Calculated properties

Task: estimate the LAK on r2SCAN geometries result for an O vacancy (charge +1; the missing O was bonded to 1 In and 1 Ga; nearest metals Ga at 1.9 Å, In at 1.9 Å, In at 3.2 Å, Zn at 3.5 Å and Zn at 3.9 Å) in InGaZnO4 (amorphous, low density, 4.75 g/cm³) (remark: not checked against measurements; a learned potential made the glass; this form is never the stable one in HSE06).
Answer: overall ESR hyperfine broadening from In, Ga and H nuclei (standard deviation σ) 153.5 mT, standard deviation σ of the entire In, Ga and H hyperfine pattern in ESR after removing the nucleus with the largest contribution 39.5 mT and normalized participation ratio of the spin density (~170-atom cell) 0.051